Task: estimate the DFT-PBEsol result for VTa2HfC3 in No. 160.
Answer: average DOS within approximately ±0.4 eV of the Fermi level 0.601 states/eV per atom

Q: What does DFT (LDA) give for Zn2Ag2Ca in No. 139?
A: The average DOS within approximately ±0.4 eV of the Fermi level is 0.440 states/eV per atom.